Computed values

Compound & Symmetry & System & Theory & Remark & Configurational energy (R3 ordering taken as zero) [meV/atom] \\
\hline
ScIn$_{3}$S$_{6}$ & R32 & R32 order with 38% unlike pairs & vdW-DF-cx & doubtful: it includes the strain energy of another functional's geometry & -0.289 \\
SiGeSb2Se6 & R-3 & R-3 order with 100% unlike pairs & HSE06+D3 & - & 0.031 \\
Li$_{2}$SiWO$_{6}$ & R-3 & R-3 order with 100% unlike pairs & HSE06 hybrid DFT & doubtful: it includes the strain energy of another functional's geometry & 3.315 \\
As$_{3}$SeS$_{2}$Cl$_{3}$ & P1 & P1 order with 53% unlike pairs & rev-vdW-DF2 & doubtful: it includes the strain energy of another functional's geometry & 13.04 \\
Ge$_{2}$AlTaO$_{6}$ & R-3 & R-3 order with 0% unlike pairs & rev-vdW-DF2 & - & 132.0 \\